Formula & Space group & System & Method & Result \\
\hline
LaIrSi$_3$ (100) surface & I4mm & thickness t = 6.4 Å & GGA-PBE & density of states N(E) averaged over approximately E$_F$ ± 0.2 eV 0.386 states/eV per atom \\
HfSiC2 & R3m & (11-20) surface, 6.6 Å film & WC & conduction band minimum below the vacuum level 2.80 eV \\